HfTiNbSi6 in Imm2; MS-B86bl; near-Fermi-level density of states (DOS, window half-width ≈ 0.2 eV): 0.540 states/eV per atom
TaNi₄Ga in C2/m; DFT (PBEsol); near-Fermi-level density of states (DOS, window half-width ≈ 0.2 eV): 0.517 states/eV per atom; VRH shear modulus G: 78.24 GPa; polycrystalline Young's modulus (Hill): 209.5 GPa; VRH Poisson's ratio: 0.339; isotropic aggregate VP: 5.352 km/s; shear sound speed (polycrystalline): 2.642 km/s
(110) CrRh₈ surface in I4/mmm, slab thickness = 11.3 Å; DFT (PBEsol); near-Fermi-level density of states (DOS, window half-width ≈ 0.2 eV): 1.239 states/eV per atom
(101) BaPd₄Ge₄ surface in I4/m, slab thickness = 8.3 Å; optB86b-vdW; near-Fermi-level density of states (DOS, window half-width ≈ 0.2 eV): 0.412 states/eV per atom
(001) LuNiAl₂ surface in Cmcm, slab thickness = 16.9 Å; BLYP; near-Fermi-level density of states (DOS, window half-width ≈ 0.2 eV): 0.554 states/eV per atom
Ir₃Rh₂ in I4/mmm; HSE12s; near-Fermi-level density of states (DOS, window half-width ≈ 0.2 eV): 0.843 states/eV per atom
RuPdGa2, (110) film, about 9 Å thick, with Al for the outermost Ga; rev-vdW-DF2; near-Fermi-level density of states (DOS, window half-width ≈ 0.2 eV): 0.454 states/eV per atom
ZrNiCuSi₂ in I4̄m2; HSE06 hybrid DFT; near-Fermi-level density of states (DOS, window half-width ≈ 0.2 eV): 0.201 states/eV per atom
Ti₂InN MAX phase; HSE06 hybrid DFT; near-Fermi-level density of states (DOS, window half-width ≈ 0.2 eV): 0.400 states/eV per atom
Co₃Ga, slab model of the (100) surface, approx. thickness 7 Å, Sn instead of the outermost Ga; HSE06 hybrid DFT; near-Fermi-level density of states (DOS, window half-width ≈ 0.2 eV): 0.236 states/eV per atom; degree of spin polarisation around EF: -13.84 %; maximum local spin moment: 1.890 μB
La2NBi in P4/nmm, (100) surface, 7.2 Å film; r2SCAN meta-GGA; near-Fermi-level density of states (DOS, window half-width ≈ 0.2 eV): 0.261 states/eV per atom
fcc RuH; PBEsol+SOC; near-Fermi-level density of states (DOS, window half-width ≈ 0.2 eV): 0.573 states/eV per atom; avg. Fermi velocity vF: 5.955 10⁵ m/s
(001) Nb₆Mo₅Rh surface in Immm, slab thickness = 6.8 Å; r2SCAN meta-GGA; near-Fermi-level density of states (DOS, window half-width ≈ 0.2 eV): 1.144 states/eV per atom
SrNi2Ga2 in Fddd, (001) surface, 9.4 Å film; r2SCAN meta-GGA; near-Fermi-level density of states (DOS, window half-width ≈ 0.2 eV): 0.612 states/eV per atom
(100) MnNi₄Ge surface in C2/m, slab thickness = 15.0 Å; r2SCAN meta-GGA; near-Fermi-level density of states (DOS, window half-width ≈ 0.2 eV): 0.712 states/eV per atom; degree of spin polarisation around EF: -34.26 %; maximum local spin moment: 3.602 μB
(101̄1) Y₂N surface in R3̄m, slab thickness = 8.9 Å; DFT (PBEsol); near-Fermi-level density of states (DOS, window half-width ≈ 0.2 eV): 1.084 states/eV per atom
(110) CeN surface in Fm3̄m, slab thickness = 8.8 Å; r2SCAN meta-GGA; near-Fermi-level density of states (DOS, window half-width ≈ 0.2 eV): 1.817 states/eV per atom
(100) Mn₂ZrGe₂ surface in I4/mmm, slab thickness = 3.8 Å; DFT (PBEsol) (remark: doubtful: this method may have relaxed the cell to another structure than the given one); near-Fermi-level density of states (DOS, window half-width ≈ 0.2 eV): 0.961 states/eV per atom; degree of spin polarisation around EF: -32.45 %; maximum local spin moment: 2.612 μB
(010) TiMo₆ surface in Fmmm, slab thickness = 11.1 Å; N12; near-Fermi-level density of states (DOS, window half-width ≈ 0.2 eV): 0.902 states/eV per atom
Ca₆Pd₅Ag, slab model of the (010) surface, parent-cubic {110} orientation, with a thickness of about 15 Å; MS-PBEl (remark: doubtful); near-Fermi-level density of states (DOS, window half-width ≈ 0.2 eV): 0.321 states/eV per atom
Mg₃Pd₂Ag₃ in P6̄2m; mBEEF; near-Fermi-level density of states (DOS, window half-width ≈ 0.2 eV): 0.324 states/eV per atom
(112̄0) LaPtPdIn surface in P6̄m2, slab thickness = 9.2 Å; r2SCAN+SOC; near-Fermi-level density of states (DOS, window half-width ≈ 0.2 eV): 0.600 states/eV per atom
CaZr4Zn5 in P4/mmm; r2SCAN+D3(BJ); near-Fermi-level density of states (DOS, window half-width ≈ 0.2 eV): 0.346 states/eV per atom
(101) YTi₂Rh₃ surface in P4/mmm, slab thickness = 8.8 Å; r2SCAN meta-GGA; near-Fermi-level density of states (DOS, window half-width ≈ 0.2 eV): 0.751 states/eV per atom
FePdNi4 in C2/m, (100) surface, 7.5 Å film; r2SCAN meta-GGA; near-Fermi-level density of states (DOS, window half-width ≈ 0.2 eV): 0.769 states/eV per atom; degree of spin polarisation around EF: -64.46 %; maximum local spin moment: 3.186 μB
(100) W₂RuPt surface in I4/mmm, slab thickness = 5.8 Å; DFT (PBEsol); near-Fermi-level density of states (DOS, window half-width ≈ 0.2 eV): 1.048 states/eV per atom
La₃Pt₂Cu₄, slab model of the (001) surface, approximately 8 Å in thickness, {10-11}-oriented with respect to the parent hexagonal axes; r2SCAN meta-GGA; near-Fermi-level density of states (DOS, window half-width ≈ 0.2 eV): 0.648 states/eV per atom
CoPt₈ in I4/mmm; vdW-DF2; near-Fermi-level density of states (DOS, window half-width ≈ 0.2 eV): 1.293 states/eV per atom; degree of spin polarisation around EF: -26.75 %; maximum local spin moment: 1.943 μB
(100) LaNiCuSi₂ surface in I4̄m2, slab thickness = 8.2 Å; rev-vdW-DF2; near-Fermi-level density of states (DOS, window half-width ≈ 0.2 eV): 0.733 states/eV per atom
Hf₄NbC₂N₃ in Cm; DFT (PBEsol); near-Fermi-level density of states (DOS, window half-width ≈ 0.2 eV): 0.289 states/eV per atom; VRH shear modulus G: 185.3 GPa; polycrystalline Young's modulus (Hill): 453.9 GPa; VRH Poisson's ratio: 0.225; isotropic aggregate VP: 6.449 km/s; shear sound speed (polycrystalline): 3.843 km/s
(110) Nb₂Mo₃ surface in P4/mmm, slab thickness = 4.5 Å; HSE06 hybrid DFT (remark: doubtful); near-Fermi-level density of states (DOS, window half-width ≈ 0.2 eV): 1.087 states/eV per atom
(110) Ru₂NiAl₂ surface in I4mm, slab thickness = 6.2 Å; optB86b-vdW; near-Fermi-level density of states (DOS, window half-width ≈ 0.2 eV): 1.148 states/eV per atom